With r2SCAN meta-GGA, we obtain for the (10-10) surface of CaSn2Te3 [P-3m1] (7.7 Å film) a VBM depth below vacuum of 4.9 eV.
Calculations on neutral antisite Mg on the Ca sublattice (site 2 of 2) in Ca4Mg3H14 [P31m, trigonal] (63-atom host supercell, chemical potentials taken from the elemental phases) with MACE-MPA-0 (machine-learned potential) yield an E_f of 1.6 eV.